Simulation summary

RPBE//rev-vdW-DF2 predicts that Ir(cyclo[C(CH2)CHCHCHCH]) on O-precovered Ir(211) (3.7 O atoms/nm²) (periodic surface cell of 1.09 square nanometres) (remark: the same calculation in rev-vdW-DF2 missed its lab check on clean surfaces) has a ΔE_f (vs. Ir(s), CH4(g), H2(g)) of 6.80 eV.